Computed values

compound  space group  method  remark  configurational energy relative to the ordered Pmm2 structure containing 0% unlike pairs [meV/atom]
orthorhombic AlGaNiPt2Ti  Amm2, no. 38  DFT-HSE06  doubtful: it includes the strain energy of another functional's geometry  6.648